Calculated properties

Q: What does r2SCAN+rVV10 give for C14H12ClNO2 in P-1?
A: The electron density of states mass is 5.5 m_e, the effective density of conduction states at 300 K is 3.2e+20 per cm³, the distance to the next conduction band is 0.05 eV, the hole mass is 8.4 m_e, the hole density of states mass is 9.8 m_e and the effective density of valence states at 300 K is 7.7e+20 per cm³.